{"compound": "ferroelectric lithium niobate", "space_group": "#161", "system": "Cr in an interstitial position", "method": "HSE06", "remark": "a lower state may be missing; the guest may have taken a host atom's site; this method missed its lab check on levels", "zero phonon line (electron capture at charge +4) [eV]": 3.75, "relaxation energy (electron capture at charge +4) [eV]": 1.12, "mean phonon energy (electron capture at charge +4) [meV]": 76, "lower bound on the Huang Rhys factor (electron capture at charge +4)": 14.8, "classical barrier to nonradiative capture (electron capture at charge +4) [eV]": 1.53, "emission peak if radiative (electron capture at charge +4) [eV]": 2.62}
{"compound": "zirconia", "space_group": "#29", "system": "Ar in an interstitial position", "method": "r2SCAN with HSE06 band edges", "remark": "the carriers may be the host's own; a lower state may be missing; the guest may have taken a host atom's site", "zero phonon line (electron capture at charge +2) [eV]": 3.40, "relaxation energy (electron capture at charge +2) [eV]": 2.87}
{"compound": "ordered Hf0.5Zr0.5O2", "space_group": "#2", "system": "C on the Hf site, alloy with an ordered atomic arrangement", "method": "r2SCAN with HSE06 band edges", "remark": "a charge may not be stable", "zero phonon line (hole capture at charge -1) [eV]": 4.34, "relaxation energy (hole capture at charge -1) [eV]": 2.03, "mean phonon energy (hole capture at charge -1) [meV]": 94, "lower bound on the Huang Rhys factor (hole capture at charge -1)": 21.5, "classical barrier to nonradiative capture (hole capture at charge -1) [eV]": 0.66, "emission width at 300 K (hole capture at charge -1) [eV]": 1.06}
{"compound": "monoclinic hafnium oxide", "space_group": "#14", "system": "Ce on the Hf site", "method": "r2SCAN with HSE06 band edges", "remark": "not checked against measurements", "zero phonon line (hole capture at charge -1) [eV]": 3.74, "relaxation energy (hole capture at charge -1) [eV]": 0.92, "mean phonon energy (hole capture at charge -1) [meV]": 76, "lower bound on the Huang Rhys factor (hole capture at charge -1)": 12.0, "classical barrier to nonradiative capture (hole capture at charge -1) [eV]": 2.16, "emission width at 300 K (hole capture at charge -1) [eV]": 0.66}
{"compound": "2H-tungsten diselenide", "space_group": "#194", "system": "C on the W site", "method": "DD-RSH-CAM", "zero phonon line (electron capture at charge 0) [eV]": 0.85, "relaxation energy (electron capture at charge 0) [eV]": 0.07, "emission peak if radiative (electron capture at charge 0) [eV]": 0.78, "emission width at 300 K (electron capture at charge 0) [eV]": 0.14}
{"compound": "tetragonal perovskite barium titanate", "system": "Fe on the Ti site", "method": "r2SCAN with HSE06 band edges", "remark": "the perfect host is probably unstable at 0 K; a charge may not be stable; this method missed its lab check on levels", "zero phonon line (electron capture at charge 0) [eV]": 2.15, "relaxation energy (electron capture at charge 0) [eV]": 1.29, "mean phonon energy (electron capture at charge 0) [meV]": 69, "lower bound on the Huang Rhys factor (electron capture at charge 0)": 18.7, "classical barrier to nonradiative capture (electron capture at charge 0) [eV]": 0.14, "emission width at 300 K (electron capture at charge 0) [eV]": 0.75}
{"compound": "sinoite (disilicon dinitride oxide)", "system": "Li on the Si site", "method": "HSE06", "zero phonon line (electron capture at charge -2) [eV]": 3.71, "relaxation energy (electron capture at charge -2) [eV]": 1.12, "mean phonon energy (electron capture at charge -2) [meV]": 101, "lower bound on the Huang Rhys factor (electron capture at charge -2)": 11.1, "classical barrier to nonradiative capture (electron capture at charge -2) [eV]": 1.49, "emission peak if radiative (electron capture at charge -2) [eV]": 2.59}
{"compound": "diamond (carbon)", "system": "Ru in an interstitial position", "method": "r2SCAN with HSE06 band edges", "remark": "a lower state may be missing; not converged with the cell's size", "zero phonon line (electron capture at charge +1) [eV]": 2.84, "relaxation energy (electron capture at charge +1) [eV]": 0.12, "mean phonon energy (electron capture at charge +1) [meV]": 101, "lower bound on the Huang Rhys factor (electron capture at charge +1)": 1.1, "classical barrier to nonradiative capture (electron capture at charge +1) [eV]": 16.12, "emission width at 300 K (electron capture at charge +1) [eV]": 0.26}
{"compound": "wurtzite ZnO", "space_group": "P63mc", "system": "interstitial Co", "method": "r2SCAN with HSE06 band edges", "remark": "a lower state may be missing", "zero phonon line (hole capture at charge +1) [eV]": 2.02, "relaxation energy (hole capture at charge +1) [eV]": 1.36, "emission width at 300 K (hole capture at charge +1) [eV]": 0.65}
{"compound": "α-GeTe", "space_group": "R3m", "system": "Al on Ge's site", "method": "r2SCAN+rVV10 with HSE06 band edges", "remark": "a charge may not be stable; this method missed its lab check on levels", "zero phonon line (hole capture at charge -1) [eV]": 0.41, "relaxation energy (hole capture at charge -1) [eV]": 0.09, "emission width at 300 K (hole capture at charge -1) [eV]": 0.16}
{"compound": "alpha-gallium oxide", "system": "Pt on the Ga site", "method": "HSE06", "remark": "a lower state may be missing", "zero phonon line (hole capture at charge 0) [eV]": 3.85, "relaxation energy (hole capture at charge 0) [eV]": 1.48, "mean phonon energy (hole capture at charge 0) [meV]": 63, "lower bound on the Huang Rhys factor (hole capture at charge 0)": 23.6, "classical barrier to nonradiative capture (hole capture at charge 0) [eV]": 0.94, "emission peak if radiative (hole capture at charge 0) [eV]": 2.37}
{"compound": "ferroelectric lithium tantalate", "space_group": "#161", "system": "Cl in an interstitial position", "method": "r2SCAN with HSE06 band edges", "remark": "a lower state may be missing", "zero phonon line (electron capture at charge 0) [eV]": 3.23, "relaxation energy (electron capture at charge 0) [eV]": 1.79, "mean phonon energy (electron capture at charge 0) [meV]": 48, "lower bound on the Huang Rhys factor (electron capture at charge 0)": 36.8, "classical barrier to nonradiative capture (electron capture at charge 0) [eV]": 0.29, "emission width at 300 K (electron capture at charge 0) [eV]": 0.81}
{"compound": "sapphire (alumina)", "system": "K on the Al site", "method": "HSE06", "zero phonon line (electron capture at charge -1) [eV]": 5.96, "relaxation energy (electron capture at charge -1) [eV]": 1.55, "mean phonon energy (electron capture at charge -1) [meV]": 89, "lower bound on the Huang Rhys factor (electron capture at charge -1)": 17.4, "classical barrier to nonradiative capture (electron capture at charge -1) [eV]": 3.15, "emission peak if radiative (electron capture at charge -1) [eV]": 4.41}
{"compound": "germanium", "system": "Zn in an interstitial position", "method": "HSE06", "remark": "an unsure finite-size correction; a lower state may be missing; this method missed its lab check on levels", "zero phonon line (hole capture at charge 0) [eV]": 0.47, "relaxation energy (hole capture at charge 0) [eV]": 0.05, "emission peak if radiative (hole capture at charge 0) [eV]": 0.43, "emission width at 300 K (hole capture at charge 0) [eV]": 0.12}
{"compound": "orthorhombic antimony selenide", "space_group": "#62", "system": "P on the Sb site, Wyckoff position 4c, coordinated by 6 Se at an average distance of 2.95 Å", "method": "r2SCAN+rVV10 with HSE06 band edges", "zero phonon line (hole capture at charge -2) [eV]": 0.82, "relaxation energy (hole capture at charge -2) [eV]": 0.69, "mean phonon energy (hole capture at charge -2) [meV]": 7, "lower bound on the Huang Rhys factor (hole capture at charge -2)": 104.4, "classical barrier to nonradiative capture (hole capture at charge -2) [eV]": 0.01}
{"compound": "rutile tin dioxide", "system": "Ru on the Sn site", "method": "DD-RSH-CAM", "zero phonon line (hole capture at charge 0) [eV]": 2.14, "relaxation energy (hole capture at charge 0) [eV]": 0.74, "mean phonon energy (hole capture at charge 0) [meV]": 77, "lower bound on the Huang Rhys factor (hole capture at charge 0)": 9.6, "classical barrier to nonradiative capture (hole capture at charge 0) [eV]": 0.67, "emission peak if radiative (hole capture at charge 0) [eV]": 1.40}